DFT results

Crystal  System  Theory  Remark  Thermodynamic transition level ε(+2/+1) relative to the valence band maximum of amorphous InGaZn₄O₇ [eV]
interstitial Ga near the interface of amorphous HfO2 on amorphous InGaZn4O7  0.1 Å into the amorphous HfO2 from interface 2, bonded to 5 O at charge +3, bonded to 5 O at charge +1  r2SCAN  one site in one model; a metastable level in HSE06; the same calculation in HSE06 missed its lab check  1.29
In interstitial near the amorphous Al₂O₃/amorphous InGaZn₄O₇ interface  host a-InGaZn₄O₇, depth from interface 2: 0.7 Å, bonded neighbors: 5 O at q = +3, 5 O at q = +1  r2SCAN  one site in one model; one charge is only metastable; the glass itself may hold the carrier; includes a wider rearrangement of the stack; the defect moves or rebonds away from this site; the same calculation in HSE06 missed its lab check  -0.41